We ran r²SCAN on α-ThSi2-type LaSi2 and found that its reflectance at 450 nm is 45 %, its reflectance at 550 nm is 52 %, its reflectance at 633 nm is 55 % and its reflectance at 650 nm is 56 %.
When PdBa5O (space group C2/c, No. 15) is calculated with HSE06, the calculated bandgap energy is 0.00 eV.
We ran r²SCAN on SrCaLaSbO6 (space group Pc) and found that its C44 is 73.4 GPa, its C55 is 63.3 GPa, its C66 is 70.7 GPa, its C15 is -1.1 GPa, its C25 is 10.9 GPa and its C35 is -14.1 GPa.
When KNF6 (space group R-3m, No. 166) is calculated with r²SCAN, the CBM effective mass is 1.60 m_0.
When ordered Zr2Ga0.5Al0.5 (space group P4/mcc, No. 124) is calculated with r²SCAN, the volume per atom is 20.7 A^3/atom.
When InAu12Pd3 (space group P4/mmm, No. 123) is calculated with r²SCAN, the imaginary part of the interband dielectric function at 3 eV is 8.1 and the imaginary part of the interband dielectric function at 5 eV is 5.3.
We ran r²SCAN+rVV10 shifted to the HSE06 gap on Tl2HfI5Br (space group I4mm) and found that its refractive index for 589 nm light polarised normal to the c axis is 2.46 and its index of refraction along c at a wavelength of 589 nm is 2.45.
We ran r²SCAN on Zn2Ag2Y3 (space group C2/m, No. 12) and found that its hyperbolic bandwidth is 0.00 eV and its average interband contribution to Im(ε) in the 800–2500 nm range is 39.
We ran r²SCAN+rVV10 on TlGeBrF2 (space group P21/m, No. 11) and found that its energy above the ground-state hull is 63 meV per atom, its energy of cohesion is 3.62 eV atom⁻¹, its calculated density is 5.60 g/cm3 and its formation energy E_f calculated with spin–orbit coupling (SOC) is -1.642 eV atom⁻¹.
When ZnAgCuMg (space group F-43m, No. 216) is calculated with r²SCAN, the mean Bader charge on magnesium atoms is 1.59 e, the mean Bader charge on copper atoms is -0.64 e, the mean Bader charge on silver atoms is -0.92 e and the mean Bader charge on zinc atoms is -0.03 e.
We ran r²SCAN on Ru2Sc3Ca (space group P4/mmm, No. 123) and found that its ρλ product along the least favorable axis is 21.0 ×10⁻¹⁶ Ω m².
When Ba5Ag2N (space group Fmmm) is calculated with r²SCAN+rVV10, the ρλ product along the least favorable axis is 54.6 ×10⁻¹⁶ Ω m² and the transport spin polarization is -5 %.